DFT results

hybrid DFT (HSE06) run on sinoite (disilicon dinitride oxide), H-vacancy pair (H_{i}–Va_{N}), charge -1, spin 1/2, about C1 symmetry, nucleus: Si with 1 O at 1.63 Å and 3 N at 1.72 to 1.73 Å, 3.13 Å from the atom with the most spin (remark: this charge is never the stable one; the isotropic part lacks core polarization) finished: isotropic ²⁹Si hyperfine coupling a = -47.1 MHz, axial ²⁹Si hyperfine coupling b (A∥ = a + 2b) = -2.89 MHz
DD-PBE0 on HSE06 geometries run on 4H-SiC (space group P63mc), Cr on Si's site, 4H polytype, charge 0, spin 1, on the quasi-cubic site of Si, about C3v symmetry, nucleus: Si with 4 C at 1.88 to 1.89 Å, 5.07 Å from the atom with the most spin (remark: the isotropic part lacks core polarization) finished: isotropic ²⁹Si hyperfine coupling a = 0.87 MHz, axial ²⁹Si hyperfine coupling b (A∥ = a + 2b) = -0.08 MHz
hybrid DFT (HSE06) run on diamond cubic elemental silicon, substitutional In atom (In_{Si}), charge 0, spin 1/2, about Cs symmetry, nucleus: Si with 4 Si at 2.33 to 2.36 Å, 2.33 Å from the atom with the most spin (remark: the cell is far too small for this state; the isotropic part lacks core polarization) finished: isotropic ²⁹Si hyperfine coupling a = 4.54 MHz, axial ²⁹Si hyperfine coupling b (A∥ = a + 2b) = -2.41 MHz
hybrid DFT (HSE06) run on beta-trisilicon tetranitride, O substitutional on N (O_{N}), charge -2, spin 1/2, on the N site with 3 Si at a mean 1.74 Å, about C1 symmetry, nucleus: Si with 4 N at 1.73 to 1.74 Å, 3.1 Å from the atom with the most spin (remark: this charge is never the stable one; the isotropic part lacks core polarization) finished: isotropic ²⁹Si hyperfine coupling a = -58.9 MHz, axial ²⁹Si hyperfine coupling b (A∥ = a + 2b) = -3.06 MHz
DD-PBE0 on HSE06 geometries run on hafnon (hafnium(IV) silicate), N substitutional on O (N_{O}), charge +2, spin 1/2, about C1 symmetry, nucleus: Si with 4 O at 1.60 to 1.77 Å, 2.57 Å from the atom with the most spin (remark: a lower, rearranged state exists; the isotropic part lacks core polarization) finished: isotropic ²⁹Si hyperfine coupling a = -23.7 MHz, axial ²⁹Si hyperfine coupling b (A∥ = a + 2b) = -3.47 MHz
PBEsol on HSE06 geometries run on low quartz (silicon(IV) oxide), O-C pair (O_{i}–C_{Si}), charge +1, spin 1/2, about C1 symmetry, nucleus: Si with 4 O at 1.59 to 1.71 Å, 2.44 Å from the atom with the most spin (remark: the isotropic part lacks core polarization) finished: isotropic ²⁹Si hyperfine coupling a = 9.17 MHz, axial ²⁹Si hyperfine coupling b (A∥ = a + 2b) = -0.63 MHz
r²SCAN on HSE06 geometries run on zinc-blende Si0.5Ge0.5, silicon–germanium divacancy (Va_{Si}–Va_{Ge}), an ordered alloy, charge -3, spin 1/2, about C1 symmetry, nucleus: Si with 4 Ge at 2.41 to 2.45 Å, 5.57 Å from the atom with the most spin (remark: sensitive to the k-mesh; rough, as it's sensitive to the k-mesh; the isotropic part lacks core polarization) finished: isotropic ²⁹Si hyperfine coupling a = -28.1 MHz, axial ²⁹Si hyperfine coupling b (A∥ = a + 2b) = -3.55 MHz
DD-PBE0 on HSE06 geometries run on monoclinic hafnium(IV) oxide (space group P21/c), vacancy-Si pair (Va_{O}–Si_{Hf}), charge -1, spin 1/2, on the O site with 3 Hf at a mean 2.08 Å, about C1 symmetry, nucleus: Si with 2 O at 1.70 to 1.74 Å and 1 Hf at 2.75 Å, part of the defect and with the most spin (remark: the isotropic part lacks core polarization) finished: isotropic ²⁹Si hyperfine coupling a = -787 MHz, axial ²⁹Si hyperfine coupling b (A∥ = a + 2b) = -63.2 MHz